SiCl₂F₃I [Cmce] / r2SCAN+D3(BJ) / a-axis lattice constant: 6.527 Å / unit cell dimension b: 8.260 Å / c: 23.41 Å / ρ_calc: 2.978 g/cm3 / mean nearest-neighbor separation: 1.960 Å / min. Cl–1NN distance: 2.493 Å
MnFe₅CoGe [P2/m], P2/m order with 32% unlike pairs / PBEsol / DOS within ~0.4 eV of E_F: 0.905 states/eV per atom / near-E_F spin polarization: -4.55 % / G_VRH: 85.32 GPa / Hill-averaged Young's modulus: 224.1 GPa / ω_max(Γ) of the simulation cell: 323.2 cm⁻¹ / maximum atom-resolved spin moment: 2.422 μB